DFT results

We ran PBE0 on AgLi$_{2}$Na$_{2}$Cl$_{3}$Br$_{2}$ (Imm2, no. 44) (remark: doubtful: it includes the strain energy of another functional's geometry) and found that its alloy formation enthalpy from the Immm parent compounds Na$_{4}$AgCl$_{3}$Br$_{2}$ and Li$_{4}$AgCl$_{3}$Br$_{2}$ is 14.25 meV per atom.

When AgLi$_{3}$NaCl$_{3}$Br$_{2}$ (Imm2, no. 44) is calculated with PET-MAD-S 1.6 (machine-learned potential) (remark: doubtful: the cell and its end members may not have kept one structure), the alloy formation enthalpy from the Immm parent compounds Na$_{4}$AgCl$_{3}$Br$_{2}$ and Li$_{4}$AgCl$_{3}$Br$_{2}$ is 12.81 meV per atom.